Computed values

AgLa2F8 (C2/m) by optB88-vdW => DOS within ~0.4 eV of E_F 0.251 states/eV per atom
W3Ta5N8 (C2/m) by DFT (r2SCAN) => DOS within ~0.4 eV of E_F 0.352 states/eV per atom, maximum zone-centre phonon frequency ω_max of the modelled cell 617.6 cm^-1, E_mix (ref. WN and TaN, both P63mc) -13.95 meV/atom
VN (I4/mmm), on the lattice of FeN by PBEsol+SOC => DOS within ~0.4 eV of E_F 0.765 states/eV per atom
Ga3AlIn2P4Sb2 (Cm) by hybrid DFT (HSE06) => DOS within ~0.4 eV of E_F 0.028 states/eV per atom, E_mix (ref. InGa2P2Sb and InAl2P2Sb, both Cm) 9.597 meV/atom